First-principles data

## LaFeSi (P4/nmm), (100) surface, 4.0 Å film
GGA-PBEsol results
remark: doubtful
average DOS within approximately ±0.2 eV of the Fermi level: 1.374 states/eV per atom

## Ni2PAs (P-6m2), (11-20) surface, 5.2 Å film
GGA-PBEsol results
average DOS within approximately ±0.2 eV of the Fermi level: 0.414 states/eV per atom

## TiNbAlC (P-6m2)
r²SCAN results
average DOS within approximately ±0.2 eV of the Fermi level: 0.327 states/eV per atom

## TiAuCu2(1 1 0) surface (P4/mmm, #123), 8.9 Å film
GGA-PBE results
average DOS within approximately ±0.2 eV of the Fermi level: 0.886 states/eV per atom
spin polarisation of the electronic states near the Fermi level: 12.52 %
largest on-site spin moment: 0.215 μB

## GeCu2O4 (I-42m)
GGA-PBE results
average DOS within approximately ±0.2 eV of the Fermi level: 0.480 states/eV per atom
Voigt–Reuss–Hill shear modulus: 34.01 GPa
VRH-averaged elastic modulus E: 90.43 GPa
stiffness matrix element C11: 224.0 GPa
stiffness matrix element C12: 118.8 GPa
stiffness matrix element C13: 62.50 GPa

## HfMo2Si6 (C222, #21)
optB88-vdW results
average DOS within approximately ±0.2 eV of the Fermi level: 0.239 states/eV per atom

## PtNiSi2(1 1 0) surface (P4mm, #99), 6.9 Å film
GGA-PBEsol results
average DOS within approximately ±0.2 eV of the Fermi level: 0.274 states/eV per atom

## VBC (P-6m2), (11-20) surface, 5.5 Å film
GGA-PBE results
average DOS within approximately ±0.2 eV of the Fermi level: 0.567 states/eV per atom

## RhCo(0 0 1) surface (C2/m, #12), 7.9 Å film
r²SCAN results
average DOS within approximately ±0.2 eV of the Fermi level: 1.093 states/eV per atom
spin polarisation of the electronic states near the Fermi level: -48.51 %
largest on-site spin moment: 2.195 μB

## manganese antimonide(10-10) surface (P63/mmc, #194), 10.3 Å film
vdW-DF2 results
average DOS within approximately ±0.2 eV of the Fermi level: 0.586 states/eV per atom
spin polarisation of the electronic states near the Fermi level: 5.06 %
largest on-site spin moment: 3.446 μB

## NbWMo, thin (010)-oriented layer, about 9 Å thick (on the ordered crystal's own axes), with Ta for the outermost Mo
revPBE results
average DOS within approximately ±0.2 eV of the Fermi level: 0.833 states/eV per atom

## Pt2Mo-type VNi2 (Immm), (001) surface, 7.5 Å film
r²SCAN+rVV10 results
average DOS within approximately ±0.2 eV of the Fermi level: 1.353 states/eV per atom

## ordered NiGe0.5Si0.5(0 1 0) surface (Pmn21, #31), 15.8 Å film
GGA-PBE results
average DOS within approximately ±0.2 eV of the Fermi level: 0.438 states/eV per atom

## MgIn2(0 1 0) surface (C2/m, #12), 10.8 Å film
LDA results
average DOS within approximately ±0.2 eV of the Fermi level: 0.423 states/eV per atom

## SrCdSi3(1 0 0) surface (I4mm, #107), 4.6 Å film
r²SCAN+D4 results
remark: doubtful
average DOS within approximately ±0.2 eV of the Fermi level: 0.370 states/eV per atom

## rutile WO2 (P42/mnm), (100) surface, 7.5 Å film
GGA-PBE results
average DOS within approximately ±0.2 eV of the Fermi level: 0.413 states/eV per atom